{"formula": "reduced-density amorphous InGaZnO4 (ρ = 5.53 g cm⁻³)", "case": "O atom (bonded to 1 In, 1 Ga and 1 Zn; to 1 In, 1 Ga and 2 Zn without the defect; 3.11 Å from the defect) at an O vacancy with one H 2.2 Å away (charge -1; as H on metal; the missing O was bonded to 2 In and 1 Ga; the metals nearest to the vacant site are In at 1.4 Å, In at 1.9 Å, Ga at 2.9 Å, Zn at 3.0 Å and Ga at 3.1 Å)", "xc": "r2SCAN", "remark": "not checked against measurements; a learned potential made the glass; it may ionize in a larger cell; metals trap two of the electrons, and in HSE06 such forms are almost never as stable as charge +1; without the cell's charged background, about 0.2 eV higher per unit of positive charge; with the core hole its sign may differ", "initial-state O 1s binding energy relative to the average for oxygen in the defect-free film [eV]": -0.07, "initial-state contribution to the O 1s binding energy shift, referenced to the same atom with no defect present [eV]": -0.22}
{"formula": "amorphous indium gallium zinc oxide with an atomic ratio of In:Ga:Zn = 2:1:1", "case": "O atom (bonded to 2 In, 1 Ga and 1 Zn; 2.60 Å from the defect) at an O vacancy holding one H (charge -1; as H on metal; the missing O was bonded to 1 In, 1 Ga and 1 Zn; nearest metals Ga at 1.5 Å, In at 1.8 Å, Zn at 2.1 Å, In at 3.6 Å and In at 3.6 Å)", "xc": "r2SCAN", "remark": "not checked against measurements; a learned potential made the glass; it may ionize in a larger cell; metals trap two of the electrons, and in HSE06 such forms are almost never as stable as charge +1; without the cell's charged background, about 0.2 eV higher per unit of positive charge; with the core hole its sign may differ", "initial-state O 1s binding energy relative to the average for oxygen in the defect-free film [eV]": -0.36, "initial-state contribution to the O 1s binding energy shift, referenced to the same atom with no defect present [eV]": 0.10}
{"formula": "amorphous InGaO_x (In/Ga = 2/1)", "case": "O atom (bonded to 3 In and 1 Ga; 3.40 Å from the defect) at interstitial H (charge -1; as a hydroxyl; nearest metals In at 2.6 Å, In at 2.6 Å, In at 2.6 Å, Ga at 2.8 Å and In at 2.9 Å)", "xc": "r2SCAN", "remark": "not checked against measurements; a learned potential made the glass; it may ionize in a larger cell; metals trap two of the electrons, and in HSE06 such forms are almost never as stable as charge +1; without the cell's charged background, about 0.2 eV higher per unit of positive charge; with the core hole its sign may differ", "initial-state O 1s binding energy relative to the average for oxygen in the defect-free film [eV]": 0.60, "initial-state contribution to the O 1s binding energy shift, referenced to the same atom with no defect present [eV]": -0.27}
{"formula": "amorphous GaZnO_x (Ga/Zn = 5/1)", "case": "O atom (bonded to 2 Ga and 1 Zn; 1.72 Å from the defect) at an O vacancy holding two H (charge +2; as one H on metal and a hydroxyl; the missing O was bonded to 3 Ga; nearest metals Ga at 1.9 Å, Ga at 2.0 Å, Ga at 2.1 Å, Zn at 3.0 Å and Ga at 3.1 Å)", "xc": "r2SCAN", "remark": "not checked against measurements; a learned potential made the glass; without the cell's charged background, about 0.2 eV higher per unit of positive charge; with the core hole its sign may differ", "initial-state O 1s binding energy relative to the average for oxygen in the defect-free film [eV]": 0.53, "initial-state contribution to the O 1s binding energy shift, referenced to the same atom with no defect present [eV]": 0.22}
{"formula": "amorphous InGaO_x (In/Ga = 1/2)", "case": "O atom (bonded to 3 In; 3.46 Å from the defect) at an O vacancy (charge 0; the missing O was bonded to 3 Ga; nearest metals Ga at 1.5 Å, In at 2.2 Å, Ga at 2.8 Å, Ga at 2.9 Å and Ga at 3.4 Å)", "xc": "r2SCAN", "remark": "not checked against measurements; a learned potential made the glass; with the core hole its sign may differ", "initial-state O 1s binding energy relative to the average for oxygen in the defect-free film [eV]": -0.67, "initial-state contribution to the O 1s binding energy shift, referenced to the same atom with no defect present [eV]": -0.56}
{"formula": "amorphous InZnO_x (In/Zn = 1/3)", "case": "O atom (bonded to 3 In; 3.42 Å from the defect) at interstitial H (charge +1; as a hydroxyl; nearest metals Zn at 2.3 Å, Zn at 2.4 Å, In at 2.6 Å, In at 2.8 Å and In at 2.9 Å)", "xc": "r2SCAN", "remark": "not checked against measurements; a learned potential made the glass; without the cell's charged background, about 0.2 eV higher per unit of positive charge; with the core hole its sign may differ", "initial-state O 1s binding energy relative to the average for oxygen in the defect-free film [eV]": -0.24, "initial-state contribution to the O 1s binding energy shift, referenced to the same atom with no defect present [eV]": 0.28}
{"formula": "amorphous GaZnO_x (Ga/Zn = 2/1)", "case": "O atom (bonded to 3 Ga and 1 Zn; 2.63 Å from the defect) at an O vacancy holding one H (charge +1; as H on metal; the missing O was bonded to 3 Ga; nearest metals Ga at 1.7 Å, Ga at 2.1 Å, Ga at 3.0 Å, Ga at 3.0 Å and Zn at 3.1 Å)", "xc": "r2SCAN", "remark": "not checked against measurements; a learned potential made the glass; without the cell's charged background, about 0.2 eV higher per unit of positive charge; with the core hole its sign may differ", "initial-state O 1s binding energy relative to the average for oxygen in the defect-free film [eV]": 0.06, "initial-state contribution to the O 1s binding energy shift, referenced to the same atom with no defect present [eV]": 0.14}
{"formula": "amorphous In-Zn oxide (In:Zn = 1:5)", "case": "O atom (bonded to 1 In and 3 Zn; 2.87 Å from the defect) at an O vacancy with one H 2.6 Å away (charge +1; as H on metal; the missing O was bonded to 1 In and 3 Zn; the metals nearest to the vacant site are Zn at 2.4 Å, Zn at 2.6 Å, Zn at 2.7 Å, In at 2.9 Å and Zn at 3.1 Å)", "xc": "r2SCAN", "remark": "not checked against measurements; a learned potential made the glass; includes a lasting rearrangement of the glass; without the cell's charged background, about 0.2 eV higher per unit of positive charge; with the core hole its sign may differ", "initial-state O 1s binding energy relative to the average for oxygen in the defect-free film [eV]": -0.25, "initial-state contribution to the O 1s binding energy shift, referenced to the same atom with no defect present [eV]": -0.25}
{"formula": "amorphous indium gallium zinc oxide with an atomic ratio of In:Ga:Zn = 3:2:1", "case": "O atom (bonded to 1 Ga and 3 Zn; 2.70 Å from the defect) at interstitial H (charge -1; as a hydroxyl; nearest metals In at 2.4 Å, Zn at 2.4 Å, In at 2.5 Å, Ga at 2.6 Å and In at 3.1 Å)", "xc": "r2SCAN", "remark": "not checked against measurements; a learned potential made the glass; metals trap two of the electrons, and in HSE06 such forms are almost never as stable as charge +1; without the cell's charged background, about 0.2 eV higher per unit of positive charge; with the core hole its sign may differ", "initial-state O 1s binding energy relative to the average for oxygen in the defect-free film [eV]": -0.14, "initial-state contribution to the O 1s binding energy shift, referenced to the same atom with no defect present [eV]": 0.18}
{"formula": "amorphous In-Ga-Zn oxide (In:Ga:Zn = 4:1:1)", "case": "O atom (bonded to 3 In; 2.42 Å from the defect) at an O vacancy (charge 0; the missing O was bonded to 4 In; nearest metals In at 1.8 Å, In at 2.0 Å, In at 2.4 Å, In at 2.7 Å and In at 3.6 Å)", "xc": "r2SCAN", "remark": "not checked against measurements; a learned potential made the glass; it may ionize in a larger cell; with the core hole its sign may differ", "initial-state O 1s binding energy relative to the average for oxygen in the defect-free film [eV]": -0.19, "initial-state contribution to the O 1s binding energy shift, referenced to the same atom with no defect present [eV]": 0.27}
{"formula": "amorphous GaZnO_x (Ga/Zn = 1/2)", "case": "O atom (bonded to 1 Ga and 2 Zn; 3.13 Å from the defect) at an O vacancy holding two H (charge 0; as two H on metals; the missing O was bonded to 1 Ga and 3 Zn; nearest metals Ga at 1.7 Å, Zn at 2.2 Å, Zn at 2.4 Å, Zn at 2.5 Å and Zn at 3.3 Å)", "xc": "r2SCAN", "remark": "not checked against measurements; a learned potential made the glass; includes a lasting rearrangement of the glass; with the core hole its sign may differ", "initial-state O 1s binding energy relative to the average for oxygen in the defect-free film [eV]": 0.00, "initial-state contribution to the O 1s binding energy shift, referenced to the same atom with no defect present [eV]": 0.08}
{"formula": "amorphous indium gallium zinc oxide with an atomic ratio of In:Ga:Zn = 5:1:3", "case": "O atom (bonded to 1 In and 3 Zn; 2.95 Å from the defect) at an O vacancy holding two H (charge +2; as one H on metal and a hydroxyl; the missing O was bonded to 2 In, 1 Ga and 1 Zn; nearest metals In at 2.2 Å, Zn at 2.2 Å, In at 2.3 Å, Ga at 2.3 Å and In at 3.4 Å)", "xc": "r2SCAN", "remark": "not checked against measurements; a learned potential made the glass; without the cell's charged background, about 0.2 eV higher per unit of positive charge; with the core hole its sign may differ", "initial-state O 1s binding energy relative to the average for oxygen in the defect-free film [eV]": -0.14, "initial-state contribution to the O 1s binding energy shift, referenced to the same atom with no defect present [eV]": 0.02}
{"formula": "amorphous indium gallium zinc oxide with an atomic ratio of In:Ga:Zn = 2:3:1", "case": "O atom (bonded to 3 In; 2.98 Å from the defect) at an O vacancy holding two H (charge +2; as one H on metal and a hydroxyl; the missing O was bonded to 2 In and 2 Ga; nearest metals Ga at 1.9 Å, Ga at 2.4 Å, In at 2.5 Å, In at 3.0 Å and In at 3.4 Å)", "xc": "r2SCAN", "remark": "not checked against measurements; a learned potential made the glass; without the cell's charged background, about 0.2 eV higher per unit of positive charge; with the core hole its sign may differ", "initial-state O 1s binding energy relative to the average for oxygen in the defect-free film [eV]": -0.17, "initial-state contribution to the O 1s binding energy shift, referenced to the same atom with no defect present [eV]": 0.23}
{"formula": "amorphous In-Ga oxide (In:Ga = 1:5)", "case": "O atom (bonded to 1 In and 2 Ga; 3.23 Å from the defect) at an O vacancy (charge +2; the missing O was bonded to 3 Ga; nearest metals Ga at 1.8 Å, Ga at 2.0 Å, Ga at 2.3 Å, Ga at 2.5 Å and Ga at 3.2 Å)", "xc": "r2SCAN", "remark": "not checked against measurements; a learned potential made the glass; includes a lasting rearrangement of the glass; without the cell's charged background, about 0.2 eV higher per unit of positive charge; with the core hole its sign may differ", "initial-state O 1s binding energy relative to the average for oxygen in the defect-free film [eV]": 0.32, "initial-state contribution to the O 1s binding energy shift, referenced to the same atom with no defect present [eV]": 0.33}
{"formula": "amorphous form of In2O3", "case": "O atom (bonded to 4 In; 3.92 Å from the defect) at interstitial H (charge -1; as a hydroxyl; nearest metals In at 2.5 Å, In at 2.6 Å, In at 2.6 Å, In at 2.7 Å and In at 3.0 Å)", "xc": "r2SCAN", "remark": "not checked against measurements; a learned potential made the glass; it may ionize in a larger cell; metals trap two of the electrons, and in HSE06 such forms are almost never as stable as charge +1; includes a lasting rearrangement of the glass; without the cell's charged background, about 0.2 eV higher per unit of positive charge; with the core hole its sign may differ", "initial-state O 1s binding energy relative to the average for oxygen in the defect-free film [eV]": 0.20, "initial-state contribution to the O 1s binding energy shift, referenced to the same atom with no defect present [eV]": 0.08}
{"formula": "amorphous GaZnO_x (Ga/Zn = 1/5)", "case": "O atom (bonded to 1 Ga and 3 Zn; 3.99 Å from the defect) at an O vacancy (charge 0; the missing O was bonded to 1 Ga and 3 Zn; nearest metals Ga at 1.5 Å, Zn at 1.6 Å, Zn at 2.7 Å, Zn at 2.8 Å and Zn at 3.1 Å)", "xc": "r2SCAN", "remark": "not checked against measurements; a learned potential made the glass; with the core hole its sign may differ", "initial-state O 1s binding energy relative to the average for oxygen in the defect-free film [eV]": -0.29, "initial-state contribution to the O 1s binding energy shift, referenced to the same atom with no defect present [eV]": -0.15}